Simulation summary

Calculations on gaseous OsCl (name: osmium monochloride) with binary-encounter-Bethe (BEB) theory on Hartree-Fock orbitals with an ωB97M-V threshold (remark: not checked against measurements; its ionization threshold is unsure; Hartree-Fock's electronic state may differ from DFT's) yield a peak electron-impact total ionization cross section (TICS) of 9.01 Å² and a peak position of the electron-impact ionization cross section of 68 eV.